Simulation summary

Calculations on Sc5WRu6 (Cmmm, no. 65) with DFT-r2SCAN yield an elastic tensor component C44 of 71.5 GPa, an elastic tensor component C55 of 68.7 GPa and an elastic tensor component C66 of 113 GPa.

Calculations on SrAgSb (P63/mmc, no. 194) with r2SCAN+rVV10 yield an elastic tensor component C11 of 122 GPa, an elastic tensor component C12 of 43.5 GPa, an elastic tensor component C13 of 23.4 GPa, an elastic tensor component C33 of 58.4 GPa and an elastic tensor component C44 of 28.0 GPa.

With DFT-r2SCAN, we obtain for La6N3SeS2 (C2/m) an elastic tensor component C11 of 191 GPa, an elastic tensor component C12 of 58.5 GPa, an elastic tensor component C13 of 52.6 GPa, an elastic tensor component C22 of 155 GPa, an elastic tensor component C23 of 83.2 GPa and an elastic tensor component C33 of 164 GPa.

Calculations on NiSiAsP2 (Cm, no. 8) with DFT-r2SCAN yield an elastic tensor component C11 of 259 GPa, an elastic tensor component C12 of 47.5 GPa, an elastic tensor component C13 of 81.1 GPa, an elastic tensor component C22 of 211 GPa, an elastic tensor component C23 of 61.1 GPa and an elastic tensor component C33 of 186 GPa.

With DFT-r2SCAN, we obtain for Y5MgRu4 (P4/mmm) an elastic tensor component C11 of 177 GPa, an elastic tensor component C12 of 49.5 GPa, an elastic tensor component C13 of 48.9 GPa, an elastic tensor component C33 of 102 GPa, an elastic tensor component C44 of 35.4 GPa and an elastic tensor component C66 of 31.3 GPa.

With DFT-r2SCAN, we obtain for Ag2Zn6Ga3 (P-1) an elastic tensor component C45 of 3.4 GPa, an elastic tensor component C46 of 11.1 GPa and an elastic tensor component C56 of 13.8 GPa.

Calculations on Ni3MnSe6 (R3) with DFT-r2SCAN yield an elastic tensor component C15 of 2.8 GPa.

Calculations on Ti3CPN (P-3m1, no. 164) with DFT-r2SCAN yield an elastic tensor component C11 of 389 GPa, an elastic tensor component C12 of 105 GPa, an elastic tensor component C13 of 151 GPa, an elastic tensor component C33 of 405 GPa, an elastic tensor component C44 of 185 GPa and an elastic tensor component C14 of -0.3 GPa.